{"formula": "Zr4HfO10", "sg": "I4/m, #87", "case": "Hf-site Nb (NbHf), 1 out of 4", "xc": "PBE", "lattice constant a [Å]": 8.079, "lattice constant c [Å]": 5.106, "mean distance from the doped site to its 8 nearest neighbours [Å]": 2.188, "change in volume per atom [%]": -0.221}
{"formula": "Ga3InO6", "sg": "R3, #146", "case": "neutral In vacancy (VIn), simulation box of 40 atoms", "xc": "r2SCAN", "net spin moment of the cell [μB]": 3, "largest spin moment on one atom [μB]": 0.618}